First-principles data

Formula & Space group & Functional & Remark & Spin polarisation of the current along its most favourable direction [%] & Maximum altermagnetic splitting ΔE$_{max}$ [eV] & Mean altermagnetic band splitting [eV] \\
\hline
MnGa2 & P4/mmm & DFT (r2SCAN) & not an altermagnet & 0.00 & 0.00 & 0.000 \\
K$_{2}$CeMnO$_{4}$ & No. 10 & r2SCAN+U & not an altermagnet & 0.00 & 0.00 & 0.000 \\
A-site-ordered perovskite YCu3Mn4O12 & Im-3 & r2SCAN+U & not an altermagnet & 0.00 & 0.00 & 0.000 \\
Mn$_{2}$Sn$_{3}$O$_{8}$ & No. 12 & DFT (r2SCAN) & not an altermagnet & 0.00 & 0.00 & 0.000 \\
NaGdTiO$_{4}$ & No. 57 & r2SCAN+U & not an altermagnet & 0.00 & 0.00 & 0.000 \\
Ce$_{8}$Gd$_{2}$O$_{19}$ & No. 115 & r2SCAN+U & not an altermagnet & 0.00 & 0.00 & 0.000 \\
LaCo$_{9}$Si$_{4}$ & No. 140 & DFT (r2SCAN) & not an altermagnet & 0.00 & 0.00 & 0.000 \\
SrNi$_{4}$O$_{8}$ & No. 166 & r2SCAN+U & not an altermagnet & 0.00 & 0.00 & 0.000 \\
LiVF$_{5}$ & No. 15 & r2SCAN+U & not an altermagnet & 0.00 & 0.00 & 0.000 \\
Sr$_{2}$CeTaO$_{6}$ & No. 12 & r2SCAN+U & not an altermagnet & 0.00 & 0.00 & 0.000 \\
quaternary Heusler VFeCoAl & F-43m & DFT (r2SCAN) & not an altermagnet & 0.00 & 0.00 & 0.000 \\
ThCr2Si2-type BaCo$_{2}$As$_{2}$ & - & DFT (r2SCAN) & not an altermagnet & 0.00 & 0.00 & 0.000 \\
VMo$_{2}$O$_{6}$ & No. 136 & r2SCAN+U & not an altermagnet & 0.00 & 0.00 & 0.000 \\
Gd3Ni7B2 & P63/mmc & DFT (r2SCAN) & not an altermagnet & 0.00 & 0.00 & 0.000 \\
Ba$_{4}$Nd$_{4}$Cu$_{4}$MnTi$_{3}$O$_{22}$ & No. 99 & r2SCAN+U & not an altermagnet & 0.00 & 0.00 & 0.000 \\
Ba2CoNi4Ge4 & C2/m & DFT (r2SCAN) & not an altermagnet & 0.00 & 0.00 & 0.000 \\